Computed values

LiAgF4 (P21/c, no. 14) by DFT-PBEsol => heat of formation -1.7 eV per atom